First-principles data

compound & theory & remark & result \\
\hline
Pn-3m SiC2N4(100) on I-42d CuGaSe2(110), fit 2 & r2SCAN+rVV10 with HSE06 band edges & - & valence band offset of SiC$_{2}$N$_{4}$ with respect to CuGaSe$_{2}$ -2.50 eV; conduction band offset of SiC$_{2}$N$_{4}$ with respect to CuGaSe$_{2}$ 1.70 eV \\
P2/c GdTaO$_{4}$(001) deposited on Pnma YScO$_{3}$(100) & r2SCAN+rVV10 with HSE06 band edges & 4f levels left out & valence band offset of GdTaO$_{4}$ with respect to YScO$_{3}$ -0.772 eV; conduction band offset of GdTaO$_{4}$ with respect to YScO$_{3}$ -1.47 eV \\
F-43m AlP(100) on Fm-3m CaO(100) & r2SCAN+rVV10 with HSE06 band edges & - & valence band offset of AlP with respect to CaO 2.16 eV; conduction band offset of AlP with respect to CaO -0.883 eV \\
Fm-3m BaO(100) deposited on I-42d CuInSe$_{2}$(101), coincidence cell 2 & r2SCAN+rVV10 with HSE06 band edges & - & valence band offset of BaO with respect to CuInSe$_{2}$ -0.450 eV; conduction band offset of BaO with respect to CuInSe$_{2}$ 2.04 eV \\
F-43m AlSb(110) on R3c BiAlO3(11-20) & r2SCAN+rVV10 with HSE06 band edges & - & valence band offset of AlSb with respect to BiAlO$_{3}$ 2.45 eV; conduction band offset of AlSb with respect to BiAlO$_{3}$ 0.327 eV \\
R3c BaB2O4(11-20) on Fm-3m GeTe(111) & r2SCAN+rVV10 with HSE06 band edges & - & valence band offset of BaB$_{2}$O$_{4}$ with respect to GeTe -4.16 eV; conduction band offset of BaB$_{2}$O$_{4}$ with respect to GeTe 2.28 eV \\
Fm-3m CaO(100) on P4/mmm K2PtCl4(001) & r2SCAN+rVV10 with HSE06 band edges & - & valence band offset of CaO with respect to K$_{2}$PtCl$_{4}$ 0.534 eV; conduction band offset of CaO with respect to K$_{2}$PtCl$_{4}$ 2.77 eV \\
P63/mmc Al5C3N(0001) on Fd-3m Si(111), fit 2 & r2SCAN+rVV10 with HSE06 band edges & - & valence band offset of Al$_{5}$C$_{3}$N with respect to Si -1.23 eV; conduction band offset of Al$_{5}$C$_{3}$N with respect to Si -0.0491 eV \\